Simulation summary

Boltzmann equation in r2SCAN predicts that ScCr(BO3)2 (R-3) (temperature: 300) (remark: without scattering by spins) has a BTE-calculated mean phonon thermal conductivity κph at 300 K using the r²SCAN functional of 24.38 W/m·K, a minimum over directions of the lattice thermal conductivity κl at 300 K from r2SCAN Boltzmann transport of 20.79 W/m·K and a ratio of largest to smallest principal lattice thermal conductivity at 300 K from the phonon Boltzmann equation at the r²SCAN level of 1.26.
DFT-r2SCAN predicts that the (101) surface of Ag2SiTe2Se (Cmc21) has a surface formation energy of 0.22 J/m^2.
DFT-r2SCAN gives ZnBeSe2 (P-4m2) (temperature: 300) a lattice thermal conductivity along the c axis at 300 K (BTE, r2SCAN) of 18.10 W/m·K.
DFT-HSE06 predicts that RbBiSb (C2/m) has a calculated direct band gap of 0.93 eV and a calculated band gap in the presence of spin-orbit coupling of 0.35 eV.
DFT-r2SCAN gives Ac2CuSbSe5 (Pnma) a high-frequency dielectric constant of 11.21.
DFT-HSE06 predicts that SnSiO4 (I41/amd) has a calculated direct band gap of 4.25 eV.
r2SCAN+rVV10, with independent particles gives Os3AgB2 (P-6m2) an extinction coefficient k of the film at 193 nm of 1.97, a film refractive index at 193 nm of 1.90 and a film thickness required to reach an optical density of 3 at 193 nm of 54 nm.
r2SCAN+rVV10 predicts that Ca3Sc2S5 (C2/m) has a volume of 20.3 Å³/atom.
DFT-r2SCAN predicts that Sc6Ni7Ga16 (Fm-3m) has a D_calc of 6.87 g cm⁻³, an energy relative to competing phases of 76 meV/atom, an atomisation energy per atom of 4.07 eV/atom and a total density of states (TDOS) at EF of 0.54 per eV per atom.
DFT-r2SCAN predicts that ScW2C3 (P63/mmc) has a volume of 10.8 Å³/atom.
r2SCAN+rVV10 gives the (001) surface of K2Cu3Se3 (P4/nmm) a work function Φ of 1.69 eV.
DFT-PBEsol gives the (130) surface of Cu3Pt6SiB3S14 (P2221) a surface formation energy of 0.90 J/m^2.